RPBE//r²SCAN+rVV10 gives the reaction Cl(g) + H* → HCl(g) (abstraction by a radical) at a surface Si atom on H-covered Si(001)-2×1 (2.36 nm² cell) (remark: not checked against measurements; an electron probably moves on adsorption; other bonds change too; the surface has already gained unpaired spins) a reactant adsorption energy (negative if bound) of -1.28 eV.
r2SCAN gives a Ga atom (bonded to 4 O; 2.37 Å from the defect) at interstitial H (charge +1; as a hydroxyl; nearest metals Ga at 2.4 Å, Ga at 2.6 Å, Zn at 2.6 Å, Zn at 2.9 Å and Ga at 3.0 Å) in amorphous InGaZnO4 of low density (5.53 g/cm³) (remark: not checked against measurements; a learned potential made the glass; without the cell's charged background, about 0.2 eV higher per unit of positive charge; with the core hole its sign may differ) an initial-state gallium 1s core-electron binding energy minus its mean value in the film without defects of 0.46 eV and an initial-state ΔBE(Ga 1s) vs. the same atom without the defect of 0.48 eV.
r2SCAN gives Zn at the (11-21)[1-100] symmetric tilt grain boundary in hcp Ru (one solute atom per 0.84 nm²) (remark: not checked against measurements; the host has moments that may be an artifact) an E(solute at its most stable site on either fracture surface) − E(solute on a substitutional site in bulk Ru) of -1.84 eV.
LAK on r²SCAN geometries gives an O vacancy (charge +1; the missing O was bonded to 2 Ga and 2 Zn; nearest metals Ga at 1.9 Å, Zn at 1.9 Å, Zn at 2.5 Å, Zn at 3.0 Å and Ga at 3.1 Å) in amorphous Ga-Zn oxide (Ga:Zn = 1:1) (remark: not checked against measurements; a learned potential made the glass; this form is never the stable one in HSE06) a standard deviation σ of the entire In, Ga and H hyperfine pattern in ESR of 38.4 mT, a standard deviation of the full EPR spectrum due to In, Ga and H hyperfine splittings excluding the largest-contributing nucleus of 6.5 mT and an unpaired-spin participation ratio relative to the cell size (about 160 atoms) of 0.059.
r2SCAN gives NiAl (CsCl-type) Σ9[1-10](221) STGB with Si on Al sites (4.06 at/nm² of solute) (remark: a lower structure may exist) a nearest-neighbour Si–Ni spacing (minimum) of 2.24 angstrom, a nearest-neighbour Si–Al spacing (minimum) of 2.59 angstrom, a Bader charge q_B of the Si impurity of -0.14 e and an increase in normal expansion over the pure, solute-free grain boundary of -0.05 angstrom.
r²SCAN+rVV10 predicts that vacancy-compensated Ba-doped Pca2₁ ZrO2, Ba on 6.25% of cation sites and vacancies on 3.12% of O sites (mechanically free, single Zr30Ba2O62 SQS, monodomain, long axis as 1, polarization as 3, sign of P taken from the fluorite reference) has an e33 (clamped-ion) of 0.56 C/m², an internal-strain contribution to the piezoelectric constant e33 of -2.28 C/m² and a clamped-ion elastic stiffness C33 of 391 GPa.
RPBE ΔSCF on r²SCAN+rVV10 geometries predicts that a surface Cu atom (bonded to 9 Cu, and to I of the adsorbate; level with the adsorbate-free surface's top heavy atom; one of 6 alike) beside intact adsorbed ZrI4 on Cu(111) (clean surface) (adsorbate coverage of 1.14 per nm²) (remark: its lab check passed, but had no case like this) has a Cu 2p3/2 BE (vs. E_F, one-point calibration to experiment) of 932.69 eV and a ΔE_B(Cu 2p3/2) relative to the substrate line of -0.12 eV.
RPBE//rev-vdW-DF2 gives Si3H8(ads) → SiH3SiH2SiH2(ads) + H(ads) on hexagonal MoSi2(10-11) (Si termination) (remark: the saddle has no imaginary mode on a rigid slab; the saddle is mainly another motion than the bond's breaking; the reactant is unbound in this method, so this means little) an activation barrier relative to the adsorbed reactant of 0.46 eV.
HSE06 predicts that the F_i defect in wurtzite gallium mononitride [P63mc, #186] (remark: a lower state may be missing; the host's gap may be too narrow; this method missed its lab check) has a (-1/+1) charge transition level above the VBM of 0.73 eV and a (-1/+1) charge transition level below the CBM of 2.49 eV.
PBEsol on r²SCAN geometries gives Ta-site Ir in amorphous Ta2N (averaged over sites) (remark: not checked against measurements; a learned potential made the glass) an E_sub with μ_Ir and μ_Ta set to the bulk elements of 1.43 eV.
r²SCAN with semicore states gives an O atom (bonded to 2 In and 2 Zn at 2.07 to 2.18 Å) in In-Zn-O in the amorphous phase (In:Zn at. ratio 1:1) (quenched sample no. 4, free of defects) (remark: such values missed their lab check; a learned potential made the glass) a NQCC C_Q for ¹⁷O of -3.44 MHz.
r2SCAN predicts that ideal flat Ta-terminated Ta2Si(101) surface in the CuAl2-type phase, free of adsorbates ((Si) subsurface layer 0.34 Å below the top layer as cut, p(1×1) cell) (remark: not checked against measurements) has an interband reflection probability of electrons of 0.21.
PBEsol ΔSCF on r²SCAN geometries gives a vacancy of O in rutile GeO2 [P42/mnm] (charge 0, atom: Ge with 5 O at 1.90 to 1.94 Å, 1.8 Å from the defect) (remark: such values missed their lab check) a change in germanium 2p binding energy from its perfect-crystal value of -0.75 eV.
PBEsol ΔSCF on r²SCAN+rVV10 geometries predicts that a surface Al atom (bonded to 3 N and H; 0.1 Å below the adsorbate-free surface's top heavy atom) beside reacted SiHMe3 (split into C2H7Si (on Al and N) and CH3 (on Al)) on bare (10-10) face of AlN (adsorbate coverage of 1.08 per nm²) (remark: its lab check passed, but had no case like this; its calibration, in a metal, may not carry over; other products may be lower) has a BE(Al 2p3/2) relative to E_vac of the surface prior to adsorption (single-line experimental calibration) of 77.85 eV.
r²SCAN+rVV10//rev-vdW-DF2 predicts that gaseous ZrC20H40O5 in the saturated vapor over solid Zr2(thd)2(OiPr)6 (molecular crystal, space group P-1, 1 formula unit per primitive cell, an ordered model of a disordered crystal) (remark: the same calculation in rev-vdW-DF2 missed its lab check on differences between like compounds; melting and decomposition are ignored; a very soft mode may overstate the entropy and pressure) has a y_i at T_sat(1 Torr) of 0.76.
r²SCAN+rVV10 gives MoO2Cl2 adsorbed on a full inhibitor layer of HCOOH (bound by HCOOH + OH* → CHO2* + H2O; 4.5 per nm²) on amorphous Al2O3 with 7.2×10¹⁴ OH/cm² (A = 1.11 nm² per cell) (remark: one patch of a glass that a learned potential made; the slab has a lower form) a closest approach of the molecule's Mo to any inhibitor O atom of 2.24 angstrom, a height of the precursor's Mo relative to the undisturbed layer's topmost non-H atom of 0.6 angstrom and a net Bader charge on the adsorbed molecule of -0.09 e.
ωB97M-V//PBE0-D3(BJ) predicts that the gas-phase reaction cyclo[CH(CH(CH3)2)CH2CH2CH(CH3)CH2CH2] → cyclo[CH(CH3)CH2CH2CHCH2CH2] + CH3CHCH3 (remark: not checked against measurements) has a heat of reaction, ΔH, at 298 K of 346.8 kJ mol⁻¹.
r²SCAN+rVV10 predicts that a single Ni adatom at an A step (with a square microfacet) of Ni(111) (remark: this method missed its lab check on barriers) has an E_a for hopping on the upper terrace of 0.130 eV, a step-edge diffusion barrier (hopping along the step's foot) of 0.495 eV, a downhill hopping barrier across the step, from the upper edge of 0.553 eV, a Schwoebel barrier for hopping over the step edge (descent saddle less terrace saddle) of 0.550 eV, an E_ex for descent of the step (from the upper edge) of 0.349 eV and an Ehrlich–Schwoebel barrier for exchange (step-descent saddle energy minus terrace saddle energy) of 0.346 eV.
PBEsol gives lanthanum and tungsten co-doped tetragonal-phase Hf0.5Zr0.5O2 (P42/nmc), at 12.5% and 6.25% of cation sites, respectively (0 GPa, Hf13Zr13La4W2O64 quasirandom supercell, single configuration) (remark: not checked against measurements; the tetragonal cell is distorted, and is tetragonal only on average) a mean electronic dielectric constant of 5.32.
r²SCAN + a Boltzmann size-effect model predicts that 4H-metallic silver ((10-10) surface orientation, [-12-10] transport direction, no grain boundaries, purely diffuse surface scattering) has a 295 K resistivity of a 5 nm-thick film of 4.91 uOhm cm, a 295 K resistivity of a 10 nm-thick film of 3.79 uOhm cm and a 295 K resistivity of a 20 nm-thick film of 3.07 uOhm cm.
PBEsol gives Ba-substituted perovskite SrTiO3 (1 Ba on Sr sites per 4 formula units) ((111) film at 0% biaxial strain, space group Pm, pseudocubic axes a ≤ b ≤ c, single domain at 0 K and fixed strain) (remark: the same calculation in r2SCAN+rVV10 missed its lab check; for one orientation of the dopants; seems to include a switch that may be irreversible; the cell is polar, so this may be a frozen ferroelectric's response; omits the quantum motion that keeps real SrTiO3 non-polar) an out-of-plane differential permittivity averaged over fields from −1 to +1 MV/cm of 373, a change in out-of-plane polarization from 0 to 1 MV/cm, for the stiffer sign of the field of 21.55 μC/cm2 and a stored energy density at an out-of-plane field of 1 MV/cm in the stiffer direction of 4.38 J/cm³.
r²SCAN on HSE06 geometries gives the C_O–B_Si complex in low quartz (silicon(IV) oxide) (charge 0, spin 1/2, about C1 symmetry, nucleus: O with 2 Si at 1.61 to 1.62 Å, 2.79 Å from the atom with the most spin) a nuclear quadrupole coupling constant of ¹⁷O of -4.47 MHz and a spin density integrated over the atom's Voronoi cell of 0.017 electrons.
B2GP-PLYP-D3(BJ)//ωB97X-D3(BJ) predicts that the gas-phase dissociative electron attachment e⁻ + Sc(SiMe3)Cl2 → Sc(SiMe3)Cl⁻ + Cl (remark: not checked against measurements; a ground state's spin is unsure) has a thermodynamic threshold (T = 0 K) of 4.24 eV.
HSE06 on r²SCAN geometries predicts that an O atom (neighbours Ga at 1.89 Å (which has 4 O), Zn at 1.90 Å (3 O), Ga at 1.93 Å (4 O); 2.42 Å from the defect) at an O vacancy (charge +1; the missing O was bonded to 1 In, 2 Ga and 1 Zn; nearest metals Ga at 1.8 Å, Ga at 1.9 Å, In at 2.2 Å, Zn at 2.2 Å and In at 3.7 Å) in amorphous In-Ga-Zn oxide (In:Ga:Zn = 2:1:1) (remark: not checked against measurements; a learned potential made the glass; this form is never the stable one in HSE06) has a ¹⁷O Fermi contact term of -61.4 MHz, a smallest-magnitude principal component of the oxygen-17 hyperfine interaction of -53.0 MHz, a ¹⁷O HFC tensor principal value of intermediate magnitude of -53.2 MHz and a largest-magnitude principal value of the ¹⁷O hyperfine tensor of -77.9 MHz.
RPBE + harmonic transition-state theory on rescaled r²SCAN geometries and vibrations predicts that hydrogen diffusing interstitially in Ti2AlN [P63/mmc, #194] (quantum tunneling not included, direction of highest diffusivity, lying in the (001) plane) (remark: not checked against measurements) has a log₁₀ D (D in m²/s) at 100 °C of -11.6, a log₁₀ D (D in m²/s) at 400 °C of -9.3, a log₁₀ D (D in m²/s) at 800 °C of -8.2, an Arrhenius activation energy E_a of diffusion at 400 °C of 0.38 eV and a common logarithm of the diffusion frequency factor D₀ in m²/s at 400 °C of -6.4.
HSE06 on r²SCAN+rVV10 geometries predicts that Mg-doped layered hexagonal ZnO (50% of cation sites, layers held flat) (ε_xx = ε_yy = 0% referred to the wurtzite phase's (0001) plane, one SQS realization, Zn24Mg24O48) (remark: this method missed its lab check) has a calculated band-gap energy (counting any defect levels) of 4.1 eV.
CCSD(T)//ωB97X-D3(BJ) predicts that gaseous AlCl2(OSiH3) (name: dichloro(siloxo)aluminium) (remark: not checked against measurements) has an IP_vert of 11.66 eV, an adiabatic ionization energy (AIE) of 10.85 eV, an AEA of 1.12 eV and a VDE of the anion of 2.52 eV.
r2SCAN gives H bound to the Ti vacancy in TiAlN2 [I41/amd, #141] (H with 1 NN N, one host atom moved: Al_Al → Al_Ti, incl. E_f of the vacancy, H relative to H2(g), removed Ti relative to pure Ti) (remark: not checked against measurements) a solution energy without ZPE correction of 2.65 eV and a dissolution energy including zero-point vibrational energy of 2.81 eV.
scalar-relativistic r²SCAN predicts that a pair of neutral Kr and Pd atoms in vacuum (lowest-energy state found, zero impact parameter, as a function of c.m. collision energy) (remark: not checked against measurements) has a r_min at 1000 eV of 0.658 angstrom and a r_min at 3000 eV of 0.4682 angstrom.
r²SCAN molecular dynamics gives the recoil ejection of F from the surface of H/Si(111) (initially one H atop each surface Si) with 5.2 × 10¹⁴ cm⁻² of the H replaced by F (one trajectory with 6.702 eV imparted along the outward normal to the topmost atom, F, held to the surface by 1 F-Si bond, 1.15 nm² surface cell at 0 K) a maximum restoring force F_max on F of 4.15 eV/Å, an outward z-displacement of F at max. force of 0.45 angstrom, an exit angle relative to the surface normal as the fluorine breaks free of 0 deg, a lateral kinetic energy of the F atom as it clears the surface of 0.00 eV, a slab kinetic energy as the F atom clears the surface of 0.24 eV and a max atomic displacement (slab atoms, at the time of F escape) of 0.47 angstrom.
rev-vdW-DF2 gives the reaction Ti(N(CH3)2)* → Ti* + N(CH3)2* on Al-terminated γ-TiAl(110) (remark: this method puts whole depositions too far uphill) a reaction energy with each species adsorbed separately of 0.59 eV.
r2SCAN predicts that the 30° partial dislocation of Shockley type in boron nitride [F-43m, #216] (Burgers vector 1/6⟨112⟩, line along ⟨110⟩, glide plane (111), core structure: shuffle set, without the glide set's core column, dipole array with cores 12 Å apart) (remark: the same calculation in HSE06 missed its lab check) has a topmost filled level over both cores, measured from the top of the bulk valence band, at a bulk gap of 5.0 eV of 0.31 eV and a LUMO energy above the bulk valence-band edge, both cores considered, with a bulk bandgap of 5.0 eV of 1.80 eV.